Calculated properties

compound; space group; method; remark; absorption onset (α = 1 μm⁻¹) [eV]
lithium vanadium disulfide (LiVS2); P63/mmc, No. 194; r2SCAN+rVV10 with independent particles and HSE06's gap, where absorption reaches 1 per μm; by direct transitions alone, 0.05 eV above the indirect gap; 1.64